[HSE06] monoclinic ordered Mg0.5Hg0.5S(10-1) (#8), S-terminated, with MgHgS beneath, from the bulk band edges: electron affinity χ = 4.7 eV
[HSE06] RbHgSbSe3 (P21/c), (010) surface, ending in half a plane of Hg over RbSe, from the bulk band edges: electron affinity χ = 2.5 eV